First-principles data

* tetragonal P42/nmc phase of HfO₂ with 12.5% of its cations replaced by La, one adjacent cation plane after another along the c axis of the polar phase, and 3.12% of its O atoms removed for charge neutrality, stress-free, Hf28La4O62 cell: DFT-PBEsol (remark: the same calculation in r2SCAN+rVV10 missed its lab check; the polar phase is strongly distorted; the tetragonal cell is distorted, and is tetragonal only on average) relative energy with respect to the ferroelectric Pca2_1 phase -22.5 meV per formula unit
* nonpolar orthorhombic Pbcn polymorph of Hf₀.₅Zr₀.₅O₂ in which Sc occupies 6.25% of the metal positions and Cl occupies 3.12% of the anion positions, stress-free, one quasi-random Hf15Zr15Sc2O62Cl2 cell: DFT-r2SCAN (remark: not checked against measurements) relative energy with respect to the ferroelectric Pca2_1 phase 14.4 meV per formula unit
* tetragonal (P42/nmc) HfO₂ co-doped with 3.12 at.% Sr and 6.25 at.% Nb (cation basis), stress-free, one quasi-random Hf29Nb2SrO64 cell: DFT (LDA) (remark: the same calculation in r2SCAN+rVV10 missed its lab check; the tetragonal cell is distorted, and is tetragonal only on average) relative energy with respect to the ferroelectric Pca2_1 phase 38.5 meV per formula unit
* m-phase ZrO₂ (P21/c) containing magnesium at 6.25% and tungsten at 6.25% of all cations, stress-free, one quasi-random Zr28Mg2W2O64 cell: DFT (LDA) (remark: not checked against measurements) relative energy with respect to the ferroelectric Pca2_1 phase -34.0 meV per formula unit
* tetragonal (P42/nmc) HfO₂ co-doped with 12.5 at.% Y and 6.25 at.% Mo (cation basis), stress-free, one quasi-random Hf26Y4Mo2O64 cell: r²SCAN+rVV10 (remark: this method missed its lab check; the tetragonal cell is distorted, and is tetragonal only on average) relative energy with respect to the ferroelectric Pca2_1 phase -2.8 meV per formula unit
* antipolar orthorhombic (Pbca) ZrO2 with Ba on 3.12% of the cation sites and Mo on 3.12% of the cation sites, stress-free, one quasi-random Zr30BaMoO64 cell: DFT-r2SCAN (remark: not checked against measurements) relative energy with respect to the ferroelectric Pca2_1 phase -10.6 meV per formula unit
* tetragonal (P42/nmc) HfO₂ co-doped with 6.25 at.% La and 6.25 at.% V (cation basis), stress-free, one quasi-random Hf28La2V2O64 cell: r²SCAN+rVV10 (remark: this method missed its lab check; the tetragonal cell is distorted, and is tetragonal only on average) relative energy with respect to the ferroelectric Pca2_1 phase -20.8 meV per formula unit
* co-substituted antipolar Pbca-ZrO₂ with Nb at a cation fraction of 6.25% and N at an anion fraction of 3.12%, stress-free, one quasi-random Zr30Nb2O62N2 cell: DFT-PBEsol (remark: not checked against measurements) relative energy with respect to the ferroelectric Pca2_1 phase -6.9 meV per formula unit
* tetragonal (P42/nmc) Hf₀.₅Zr₀.₅O₂ co-doped with 6.25 at.% Sc and 6.25 at.% P (cation basis), stress-free, one quasi-random Hf14Zr14Sc2P2O64 cell: DFT (LDA) (remark: the same calculation in r2SCAN+rVV10 missed its lab check; the tetragonal cell is distorted, and is tetragonal only on average) relative energy with respect to the ferroelectric Pca2_1 phase -85.0 meV per formula unit
* co-substituted antipolar Pbca-Hf₀.₅Zr₀.₅O₂ with Y at a cation fraction of 12.5% and F at an anion fraction of 6.25%, stress-free, one quasi-random Hf14Zr14Y4O60F4 cell: DFT-r2SCAN (remark: not checked against measurements) relative energy with respect to the ferroelectric Pca2_1 phase -8.3 meV per formula unit
* antipolar orthorhombic (Pbca) Hf₀.₅Zr₀.₅O₂ where Si occupies 6.25% of the cation sites and uncompensated vacancies occupy 1.56% of the O sites, stress-free, one quasi-random Hf15Zr15Si2O63 cell: DFT-PBEsol (remark: not checked against measurements) relative energy with respect to the ferroelectric Pca2_1 phase 22.2 meV per formula unit
* calcium and niobium co-doped o-HfO₂ (Pbcn), dopant contents 3.12% Ca and 6.25% Nb of cation sites, stress-free, one quasi-random Hf29Nb2CaO64 cell: DFT-PBEsol (remark: not checked against measurements) relative energy with respect to the ferroelectric Pca2_1 phase 60.1 meV per formula unit